Computed values

Sr3Al2Ge4 (strontium aluminum germanide) [C2/m], (110)-oriented surface, 3.9 Å thick by PBEsol => CBM depth below vacuum 2.83 eV
ordered Cd0.2Zn0.8Se0.8Te0.2 [R3m], (11-20)-oriented surface, 4.1 Å thick by HSE06 => CBM depth below vacuum 3.10 eV
Cu2O [Cmcm], (100) surface, 11.0 Å film by PBEsol => CBM depth below vacuum 4.57 eV; vs observed: Cu2O (cuprite, Pn-3m): electron affinity 3.3 eV (approximate)
SnZnSSe [P3m1], ultrathin sheet, 3-layer slab by TASK (remark: doubtful) => CBM depth below vacuum 3.32 eV
SrHOI [Pnma], (010) surface, 4.2 Å film by PBEsol+D3(BJ) => CBM depth below vacuum 1.11 eV
Al2Te5 (aluminum telluride) [C2/m], ultrathin sheet, 1-layer-thick film by rVV10 => CBM depth below vacuum 3.83 eV
LiTlSe2 [I-42d], (110) surface, 4.2 Å film by PBEsol => CBM depth below vacuum 4.37 eV
PdAgO2 (palladium silver oxide) [C2/m], (100)-oriented surface, 5.7 Å thick by HSE06 => CBM depth below vacuum 3.51 eV
Ba2Se3 (barium selenide) [P-1], (010)-oriented surface, 4.9 Å thick by r2SCAN+SOC => CBM depth below vacuum 1.90 eV
NaPSe3 [P-1], (100)-oriented surface, 17.6 Å thick by SG4 => CBM depth below vacuum 4.11 eV
RhAsS [P213], (110) surface, 4.1 Å film by r2SCAN+D3(BJ)-ATM => CBM depth below vacuum 5.01 eV
Pb4GeTe5 [I4], (110) surface, 7.1 Å film by PBEsol => CBM depth below vacuum 3.53 eV
KP (potassium phosphide) [P212121], (100)-oriented surface, 15.0 Å thick by MS-PBEl => CBM depth below vacuum 2.26 eV
Ga5NP3As [R3m], (11-20)-oriented surface, 7.5 Å thick by HSE06 => CBM depth below vacuum 3.79 eV
orthorhombic-I ZrO2 [Pbca], (010) surface, 15.1 Å film by PBEsol => CBM depth below vacuum 3.64 eV; vs observed: ZrO2 (phase not stated): electron affinity 2.5 eV
MgCd4S3Se2 [R3m], (11-20) surface, 8.3 Å film by HSE06 => CBM depth below vacuum 3.84 eV